Calculated properties

Calculations on the recoil ejection of Ru from the surface of (0001) surface of ruthenium, initially bare, with 4.0 oxygen atoms added per square nanometer (outward kick perpendicular to the surface on the Ru atom (9 Ru-Ru plus 1 Ru-O surface bonds, 1.13 Å below the top atom), 0.76 nm² supercell at 0 K, one trajectory after 9.804 eV recoil) with r²SCAN molecular dynamics yield a force on Ru at 127.15 fs (positive back toward the surface) of 1.08 eV/Å and a force on Ru at 163.15 fs (positive back toward the surface) of 0.46 eV/Å.